ScZr3Ir2 (space group Pmc2_1) was studied in r2SCAN meta-GGA, where its volume equals 20.4 Å³ per atom.

Sc4Ga2O (space group I4/mmm) was studied in r2SCAN meta-GGA, where its volume equals 18.5 Å³ per atom.